DFT results

When CaNd$_{2}$Ni$_{4}$Ga$_{2}$ (#12) is calculated with r2SCAN (remark: doubtful: it includes the strain energy of another functional's geometry), the E$_{form}$ is -0.46 eV/atom. We ran MACE-MPA-0 (machine-learned potential) on MnFe$_{3}$CoPd$_{2}$Ni (#12) and found that its E$_{form}$ is 0.01 eV/atom.